Computed values

a mean-field microkinetic model on rev-vdW-DF2 (worse than guessing on published processes) gives thermal atomic layer deposition of Ru on Ru(0001) using CpRu(CO)2Et and O2 (doses: 10 Pa for 2 s then 100 Pa for 10 s, with 5 s purges) (remark: this model missed its lab check; the model has no sink for the precursor's carbon, so any that stays limits growth; rests on which adsorbates are assumed to crowd each other; the precursor may go on decomposing, so the real window may end far lower; the film may be impure) a minimum ALD-window substrate temperature (50–400 °C scanned) of 225 °C.
a mean-field microkinetic model on rev-vdW-DF2 (worse than guessing on published processes) predicts that thermal ALD of Rh on Rh(111) from Rh(hfac)(CO)2, then O2, then H2 (doses: 10 Pa for 2 s then 100 Pa for 10 s then 100 Pa for 10 s, with 5 s purges, hfac: hexafluoroacetylacetonate) (remark: this model missed its lab check; depends on steps whose barriers are unknown; the model has no sink for the precursor's carbon, so any that stays limits growth; the precursor may go on decomposing, so the real window may end far lower; the film may be impure) has a minimum ALD-window substrate temperature (50–400 °C scanned) of 75 °C.
a mean-field microkinetic model on r²SCAN+rVV10//rev-vdW-DF2 (worse than guessing on published processes) predicts that Mo thermal ALD on Mo(110) with a Mo(toluene)2–O2 pulse sequence (doses: 10 Pa for 2 s then 100 Pa for 10 s, with 5 s purges) (remark: this model missed its lab check; depends on steps whose barriers are unknown; the model has no sink for the precursor's carbon, so any that stays limits growth; saturation is unsure, as dense layers rebuild the surface) has a minimum ALD-window substrate temperature (50–400 °C scanned) of 400 °C.
a mean-field microkinetic model on RPBE//rev-vdW-DF2 (worse than guessing on published processes) predicts that thermally driven atomic layer deposition of RhSi on RhSi(011) (MnP prototype, b < a < c, Si termination) with the [RhCl(CO)2]2 half-cycle followed by the Si2H6 half-cycle (doses: 10 Pa for 2 s then 100 Pa for 10 s, with 5 s purges) (remark: this model missed its lab check; growth from the precursor alone may be false; the model has no sink for the precursor's carbon, so any that stays limits growth; some by-products' volatility is assumed; saturation is unsure, as dense layers rebuild the surface; a dose's limit may be the assumed depth at some temperatures) has a minimum ALD-window substrate temperature (50–400 °C scanned) of 125 °C.